DFT results

1. K$_2$BaMo$_2$O$_8$ (space group R3m): r2SCAN+rVV10 D$_{calc}$ 4.15 g/cm^3, E$_{hull}$ (compound itself excluded from the hull) 8 meV atom⁻¹, atomisation energy per atom 5.52 eV per atom
2. K$_2$NaInP$_2$ (space group Ibam): r2SCAN+rVV10 D$_{calc}$ 2.87 g/cm^3, E$_{hull}$ (compound itself excluded from the hull) 5 meV atom⁻¹, atomisation energy per atom 2.71 eV per atom; vs experimental value: K2NaInP2 (phase not stated): density 2.813 g/cm³ (orthorhombic, X-ray density)
3. BaYAlTiO$_6$ (space group Pc): MS2 D$_{calc}$ 5.79 g/cm^3
4. CoAuO$_2$ (space group R$\bar{3}$m): r2SCAN+U D$_{calc}$ 10.88 g/cm^3, E$_{hull}$ (compound itself excluded from the hull) -36 meV atom⁻¹
5. Y2ZnS (space group Cmcm): r2SCAN D$_{calc}$ 5.11 g/cm^3, E$_{hull}$ (compound itself excluded from the hull) -5 meV atom⁻¹, atomisation energy per atom 4.51 eV per atom, total density of states (TDOS) at E$_F$ 0.58 per eV per atom
6. CaNb2O6 (space group P-3): r2SCAN D$_{calc}$ 4.46 g/cm^3, E$_{hull}$ (compound itself excluded from the hull) 36 meV atom⁻¹, atomisation energy per atom 6.63 eV per atom; vs experimental value: CaNb2O6 (fersmite, Pbcn): density 4.79 g/cm³ (natural mineral, about 6 wt% rare-earth oxides and 2 wt% TiO2)
7. Cu$_3$Zn$_2$Ga (space group P4/mmm): PBEsol D$_{calc}$ 8.63 g/cm^3, E$_{hull}$ (compound itself excluded from the hull) 40 meV atom⁻¹, total density of states (TDOS) at E$_F$ 0.23 per eV per atom
8. Lu$_2$O$_2$(O$_2$) (space group Fmmm): r2SCAN D$_{calc}$ 7.16 g/cm^3, E$_{hull}$ (compound itself excluded from the hull) 219 meV atom⁻¹, atomisation energy per atom 6.34 eV per atom
9. Be$_{12}$BC$_5$ (space group P$\bar{3}$m1): PBEsol D$_{calc}$ 2.41 g/cm^3, E$_{hull}$ (compound itself excluded from the hull) 30 meV atom⁻¹, total density of states (TDOS) at E$_F$ 0.06 per eV per atom
10. Ba$_2$PbSe (space group Cmcm): r2SCAN+rVV10 D$_{calc}$ 6.00 g/cm^3, E$_{hull}$ (compound itself excluded from the hull) 54 meV atom⁻¹, atomisation energy per atom 4.09 eV per atom, total density of states (TDOS) at E$_F$ 0.39 per eV per atom
11. Zr$_2$VCo (space group Pnma): r2SCAN D$_{calc}$ 6.85 g/cm^3, E$_{hull}$ (compound itself excluded from the hull) 228 meV atom⁻¹, atomisation energy per atom 5.13 eV per atom, total density of states (TDOS) at E$_F$ 0.82 per eV per atom
12. Ta$_2$OsC$_3$ (space group P$\bar{6}$2m): r2SCAN D$_{calc}$ 13.99 g/cm^3, E$_{hull}$ (compound itself excluded from the hull) 376 meV atom⁻¹, atomisation energy per atom 7.90 eV per atom, total density of states (TDOS) at E$_F$ 0.16 per eV per atom